Q: What does DFT-PBE give for BaCaTi₂O₆ (P4/mmm, no. 123) (+1.6% uniaxial strain along [110]) (remark: doubtful)?
A: The orientationally averaged effective hole mass (harmonic average) is 1.315 m_e.

Q: What does DFT-PBEsol give for La₅ScO₉ (P3m1, no. 156) (remark: doubtful)?
A: The orientationally averaged effective hole mass (harmonic average) is 5.107 m_e.

Q: What does DFT-PBEsol give for Rb₂TaNbO₆ (Pmm2, no. 25) (at 5 GPa) (remark: doubtful)?
A: The orientationally averaged effective hole mass (harmonic average) is 1.408 m_e.

Task: estimate the PBE+D4 result for Al₂AsSb (P3m1, no. 156).
Answer: orientationally averaged effective hole mass (harmonic average) 0.233 m_e, Hill-averaged shear modulus GH 33.67 GPa, isotropic Young's modulus in the Voigt–Reuss–Hill (VRH) scheme 85.29 GPa, c11 109.9 GPa and c12 40.77 GPa

Task: estimate the DFT-PBE result for LaTaO4 (Cmc21) (+3% biaxial strain in the (001) plane) (remark: doubtful).
Answer: orientationally averaged effective hole mass (harmonic average) 3.229 m_e

Q: What does TPSS give for Mg3Sn2O5 (I4/mmm)?
A: The orientationally averaged effective hole mass (harmonic average) is 0.868 m_e.

Task: estimate the DFT-PBE result for RbLiCu₂Te₂ (P3̄m1, no. 164).
Answer: orientationally averaged effective hole mass (harmonic average) 0.235 m_e

Q: What does DFT-PBE give for GeSiO₄ (P321, no. 150) (-0.8% biaxial strain in the (0001) plane) (remark: doubtful)?
A: The orientationally averaged effective hole mass (harmonic average) is 2.204 m_e.

Task: estimate the DFT-r2SCAN result for Al₂BN₃ (P6₃mc, no. 186) (at 12 GPa).
Answer: orientationally averaged effective hole mass (harmonic average) 0.890 m_e

Q: What does DFT-PBEsol give for CsAu₃Se₂ (P3̄m1, no. 164) (on the lattice of CsAu3S2)?
A: The orientationally averaged effective hole mass (harmonic average) is 0.370 m_e, the Hill-averaged shear modulus GH is 7.86 GPa, the isotropic Young's modulus in the Voigt–Reuss–Hill (VRH) scheme is 20.49 GPa, the c11 is 35.04 GPa and the c12 is 14.51 GPa.

Q: What does DFT-r2SCAN give for TlI (F4̄3m, no. 216)?
A: The orientationally averaged effective hole mass (harmonic average) is 1.196 m_e.

Q: What does TPSS give for Hg₂Mg₃S₄Se (R3m, no. 160)?
A: The orientationally averaged effective hole mass (harmonic average) is 0.254 m_e.

Task: estimate the DFT-PBE result for LiAg₃Cl₄ (C2/m, no. 12) (remark: doubtful).
Answer: orientationally averaged effective hole mass (harmonic average) 0.991 m_e

Task: estimate the DFT-r2SCAN result for InF₃ (Pm3̄m, no. 221) (-3.6% biaxial strain in the (001) plane, other dimensions held) (remark: doubtful).
Answer: orientationally averaged effective hole mass (harmonic average) 0.877 m_e

Q: What does PBE+rVV10L give for Ba2SrTi2SnO9 (Cmmm) (remark: doubtful)?
A: The orientationally averaged effective hole mass (harmonic average) is 1.171 m_e.

Task: estimate the DFT-PBE result for Ag₂TaNbO₆ (R3, no. 146) (+4.5% biaxial strain in the (0001) plane) (remark: doubtful).
Answer: orientationally averaged effective hole mass (harmonic average) 2.719 m_e

Q: What does GLLB-SC give for Mg₃ZnF₈ (Pmmm, no. 47) (remark: doubtful)?
A: The orientationally averaged effective hole mass (harmonic average) is 2.292 m_e.

Task: estimate the DFT-PBE result for Ba₂SnTiO₆ (P4/mmm, no. 123) (+1% biaxial strain in the (110) plane, other dimensions held) (remark: doubtful).
Answer: orientationally averaged effective hole mass (harmonic average) 1.102 m_e

Task: estimate the DFT-r2SCAN result for Li₂IBr (P4/mmm, no. 123) (remark: doubtful).
Answer: orientationally averaged effective hole mass (harmonic average) 0.937 m_e

Q: What does DFT-PBE give for Cs₂FeGaS₄ (C2, no. 5) (remark: doubtful)?
A: The orientationally averaged effective hole mass (harmonic average) is 2.895 m_e.

Task: estimate the DFT-PBEsol result for Hf₃GeO₈ (Pmm2, no. 25) (remark: doubtful).
Answer: orientationally averaged effective hole mass (harmonic average) 1.735 m_e

Q: What does GLLB-SC give for SnPbO3 (Amm2) (-3.6% biaxial strain in the (001) plane)?
A: The orientationally averaged effective hole mass (harmonic average) is 0.799 m_e.

Q: What does rSCAN give for gamma-CuI (F4̄3m, no. 216) (-1% biaxial strain in the (111) plane)?
A: The orientationally averaged effective hole mass (harmonic average) is 0.528 m_e.
Measurements on unstrained CuI (γ, F-43m) find a hole mass of 1.4 m_e.

Q: What does PW91 give for Ga₅AlAs₆ (P3m1, no. 156) (+2.4% biaxial strain in the (0001) plane, other dimensions held) (remark: doubtful: the gap is so narrow that the bands may be inverted)?
A: The orientationally averaged effective hole mass (harmonic average) is 0.052 m_e.

Q: What does DFT-PBEsol give for MgZn₂S₃ (P3m1, no. 156)?
A: The orientationally averaged effective hole mass (harmonic average) is 0.519 m_e.

Task: estimate the DFT-PBE result for InGaO3 (Cm) (+2% uniaxial strain along [010], other dimensions held) (remark: doubtful).
Answer: orientationally averaged effective hole mass (harmonic average) 0.731 m_e

Task: estimate the WC result for MgCdTe₂ (P3m1, no. 156) (+1.5% biaxial strain in the (0001) plane).
Answer: orientationally averaged effective hole mass (harmonic average) 0.262 m_e

Task: estimate the DFT (LDA) result for Mg₂Cd₄S₃Se₃ (P3m1, no. 156) (at 4 GPa).
Answer: orientationally averaged effective hole mass (harmonic average) 0.364 m_e

Task: estimate the DFT-PBEsol result for brookite TiO₂ (Pbca, no. 61) (+0.5% biaxial strain in the (001) plane).
Answer: orientationally averaged effective hole mass (harmonic average) 1.474 m_e
Measurements on unstrained TiO2 (anatase, I41/amd) find a hole mass of 0.8 m_e (298 K).

Q: What does DFT-r2SCAN give for Cu₂ScAlO₄ (C2/m, no. 12) (+1% uniaxial strain along [010]) (remark: doubtful)?
A: The orientationally averaged effective hole mass (harmonic average) is 4.773 m_e.

Task: estimate the DFT-PBE result for Sr₂GaTaO₆ (I4/m, no. 87) (-1% biaxial strain in the (001) plane) (remark: doubtful).
Answer: orientationally averaged effective hole mass (harmonic average) 1.604 m_e

Q: What does DFT-PBEsol give for LiLa₄AuO₈ (Cmmm, no. 65) (+4.5% uniaxial strain along [001]) (remark: doubtful)?
A: The orientationally averaged effective hole mass (harmonic average) is 4.054 m_e.